Simulation summary

crystal, space group, case, method, remark, result
Na3Sr2TaO6, Fddd, -, r2SCAN meta-GGA, -, calculated energy band gap 4.44 eV
FNSr₂, R3̄m, -, HSE06 hybrid DFT, -, calculated energy band gap 2.59 eV
gamma-Li₃PS₄, -, -, HSE06 hybrid DFT, -, magnetic moment 0.00 μB/atom
Ga₃La₃O₁₂Y₂, Ia3̄d, -, r2SCAN meta-GGA, -, magnetic moment 0.00 μB/atom
I₂OSn₂, C2/m, -, HSE06+D3, -, magnetic moment 0.00 μB/atom
Er2Ti2O7, Fd-3m, -, r2SCAN+U, -, rigidity modulus 115 GPa; E-modulus 291 GPa
GeIr₄Sb₃(011) surface, P2₁/m, -, r2SCAN meta-GGA, -, work function 4.84 eV
SrCa2Al6C6, P-31m, -, evGW0 from r2SCAN, -, lowest direct quasiparticle bandgap at the evGW₀ level 2.08 eV
Ba6Hf3O10(O2)2, C2/c, -, HSE06 hybrid DFT, -, calculated min. direct gap 5.14 eV
Sc4Os3In, Cmmm, -, r2SCAN meta-GGA, -, K0 144 GPa
CuAu-I ordered InGaAs2, P-4m2, -, r2SCAN+rVV10, -, rigidity modulus 36 GPa; E-modulus 92 GPa
Ag₂Au₃BPt₃(101̄0) surface, P6̄2m, -, r2SCAN meta-GGA, perhaps lowered by a distortion, surface formation energy 0.86 J/m²
MgInAlP2Se, Pc, carriers: holes, "HSE06 with spin-orbit coupling where it matters, at 300 K", -, "m*_DOS,h (HSE06) 1.17 mₑ"
Co₃FeMn₂Si₂, R3m, -, r2SCAN meta-GGA, -, magnetic moment 1.12 μB/atom
N₅NbTi₄, R3̄m, -, r2SCAN meta-GGA, -, mass density 6.06 g/cc; formation energy with respect to competing phases 3 meV atom⁻¹; cohesive energy 6.72 eV atom⁻¹; D(EF) 0.33 per eV per atom
IrIn20Sb19, I-4, -, r2SCAN+rVV10, -, rigidity modulus 22 GPa; E-modulus 57 GPa
Cu6Al19Se32, P-4, -, r2SCAN meta-GGA, -, V/N 23.5 Å³/atom
HfMo2O8, Pmn21, -, r2SCAN meta-GGA, -, V/N 17.9 Å³/atom
BaPb2F6, Immm, "element: F, temperature: 800, vacancies: 0", "PET-MAD corrected by r2SCAN+U, by classical dynamics", -, "log₁₀ F tracer diffusivity (or upper bound) in the defect-free crystal at 800 K from MD with a DFT-corrected potential -5.21 cm²/s; log₁₀ σ_F (ionic, 800 K, perfect crystal, value or upper limit) -0.20 log₁₀ of S/cm"
Ge₃Ni₅, C2/c, -, r2SCAN meta-GGA, -, mass density 8.77 g/cc; formation energy with respect to competing phases -3 meV atom⁻¹; cohesive energy 4.63 eV atom⁻¹; D(EF) 0.56 per eV per atom
RbHf5N6, P-6m2, -, r2SCAN meta-GGA, -, enthalpy of formation -1.71 eV atom⁻¹
Ge₄S₆Si, Cc, -, r2SCAN+D4, -, V/N 24.0 Å³/atom
Be4Se3S, P-43m, -, HSE06 hybrid DFT, -, calculated min. direct gap 3.43 eV; calculated fundamental gap including spin–orbit effects 3.30 eV; mass density 3.88 g/cc; formation energy with respect to competing phases 12 meV atom⁻¹
Cu2Ta4O11, C2/c, -, r2SCAN meta-GGA, -, single-particle level of the hole polaron measured from the VBM 0.40 eV; EST(h⁺) 0.11 eV
Ga4Al12As15Te, I-43m, (110) surface, r2SCAN meta-GGA, -, r²SCAN adsorption energy E_ads of molecularly adsorbed NH₃ -1.61 eV
Ca₂FN, I4₁/amd, -, HSE06 hybrid DFT, -, enthalpy of formation -2.07 eV atom⁻¹
MoPt₈(411) surface, I4/mmm, -, r2SCAN meta-GGA, -, surface formation energy 1.94 J/m²
BiO₂Y₂, Cmce, -, r2SCAN meta-GGA, -, mass density 6.85 g/cc; formation energy with respect to competing phases -59 meV atom⁻¹; cohesive energy 6.18 eV atom⁻¹; D(EF) 0.07 per eV per atom
MgGa2Te4, I-4, -, r2SCAN+rVV10, -, mass density 5.01 g/cc; formation energy with respect to competing phases -5 meV atom⁻¹; cohesive energy 3.13 eV atom⁻¹
Be(HCO₃)₂(101) surface, C222₁, -, r2SCAN+rVV10, -, CBM depth below vacuum (semi-local functional) 1.58 eV; E_vac − E_VBM (semilocal DFT) 8.14 eV
Al₂Be₃C₃(010) surface, Cm, -, r2SCAN meta-GGA, -, surface formation energy 1.87 J/m²
CoNi2, P63/mmc, -, r2SCAN meta-GGA, -, enthalpy of formation 0.01 eV atom⁻¹